Sc4SeS2 [#166], neutral Sc vacancy defect (Vac_Sc) (3-fold site), supercell size: 28 atoms; HSE06; D(E) averaged from about 0.4 eV below to about 0.4 eV above E_F: 0.444 states/eV per atom
Co3Ni2Ag [P-6m2]; r2SCAN; volume: 12 Å³ per atom
(11-20) K2Na2HgAs2 surface [#166], t_film = 5.3 Å; BLYP; VBM depth below vacuum: 2.2 eV
(010) Ru4Ni surface [#71], t_film = 3.7 Å; r2SCAN+rVV10; surface energy: 3.4 J m-2
Ti8Al7Ge [Imma], far pair; r2SCAN; shortest Ge···Ge pair distance d_min: 4.911 Å
ZrPdAg [P4/nmm], W substituting for Zr, 1 in 8; SOGGA; D(E) averaged from about 0.4 eV below to about 0.4 eV above E_F: 0.499 states/eV per atom
Ti2TaSi6 [#21], Hf replacing Ta (Hf_Ta), substituted fraction x = 1/4; N12; substitution energy E_sub: 0.3 eV
Ba6S5Te [#12], neutral interstitial H (H_i), supercell size: 36 atoms; TM; cell spin magnetic moment: 1 μ_B; highest spin moment of any atom: 0.178 μ_B
FePt4 [I4/m]; HSE06 (remark: doubtful: it includes the strain energy of another functional's geometry); E_f: -0.3 eV atom⁻¹
(11-20) YPt2Al surface [#166], t_film = 8.7 Å; optB88-vdW (remark: doubtful: it includes the strain energy of another functional's geometry); surface energy: 1.6 J m-2
L12 CrPt3 [#221], Ga replacing Cr (Ga_Cr), substituted fraction x = 1/8; r2SCAN; D(E) averaged from about 0.4 eV below to about 0.4 eV above E_F: 1.060 states/eV per atom; spin polarization near the Fermi level: 46.75 %; cell spin magnetic moment: 21.47 μ_B; highest spin moment of any atom: 3.212 μ_B
Cu2CrS4 [#121], ultrathin sheet, 2-layer slab; r2SCAN-L; CBM depth below vacuum: 5.1 eV
CaMgAl4 [#216], neutral Al vacancy defect (Vac_Al), 48 atoms per supercell, pure elements as reference; LDA (remark: doubtful: it includes the strain energy of another functional's geometry); E_form: 0.9 eV
Pd4Au3In2 [C2/m]; WC (remark: doubtful: it includes the strain energy of another functional's geometry); E_f: -0.4 eV atom⁻¹
Ga2AlPAs2 [#156], neutral Ga vacancy defect (Vac_Ga) (site 1 of 4), supercell size: 48 atoms; PBEsol+SOC (remark: doubtful); cell spin magnetic moment: 0.976 μ_B
Fe2PtAu, film with its surfaces parallel to the (110) planes, approx. thickness 8 Å, Ag instead of the outermost Au; v2-sregTM; D(E) averaged from about 0.2 eV below to about 0.2 eV above E_F: 0.704 states/eV per atom; spin polarization near the Fermi level: -55.03 %; highest spin moment of any atom: 3.084 μ_B
(010) CuZn3Ga surface [#63], t_film = 5.7 Å; PBEsol; work function Φ: 4.2 eV
Ni3Cu [#44], neutral Cu vacancy defect (Vac_Cu), supercell size: 36 atoms; PBEsol; average nearest-neighbor outward relaxation at the defect site: -0.037 Å; maximum host-atom displacement: 0.054 Å
Zr3GeO8 [#42], S replacing O (S_O) (3-fold site), substituted fraction x = 1/16; MACE-MPA-0+D3(BJ) (machine-learned potential); substitution energy E_sub: 4.1 eV
BaY2NiO5 [Immm], (100) surface, 5.6 Å film; HSE06 (remark: not the ground state); average nearest-neighbor distance: 2.162 Å; height difference between the highest and lowest nuclei in the film: 4.318 Å; shortest interatomic distance d_min: 1.905 Å
(110) W2IrRh surface [#123], t_film = 3.9 Å; r2SCAN; average nearest-neighbor distance: 2.568 Å; height difference between the highest and lowest nuclei in the film: 1.762 Å; shortest interatomic distance d_min: 2.545 Å
Nb2Tl5S4Br9 [#12], Pb replacing Tl (Pb_Tl) (6-fold site), substituted fraction x = 1/10; r2SCAN; substitution energy E_sub: 1.2 eV
MgSiO3 post-perovskite [Cmcm], Ir substituting for Mg, 1 in 6; PBEsol; cell spin magnetic moment: 1 μ_B; highest spin moment of any atom: 0.552 μ_B
CaY2Pd [P4/mmm], (110) surface, 10.0 Å film; LDA (remark: doubtful); D(E) averaged from about 0.2 eV below to about 0.2 eV above E_F: 1.143 states/eV per atom